Computed values

Compound, Space group, System, Theory, Remark, "Equilibrium activation energy Q for diffusion via Ir vacancies in the Ir-rich limit, measured from its lowest-energy site [eV]", "Equilibrium activation energy for diffusion by the Ir vacancy mechanism, relative to its most stable site (O-rich limit) [eV]"
IrO2, #136, "gallium impurity atoms dissolved, element-rich limits at μi = μi(pure element) or where a vacancy formation energy reaches zero, other compounds neglected", RPBE on r2SCAN geometries, the same calculation in r2SCAN missed its lab check, 6.35, 4.53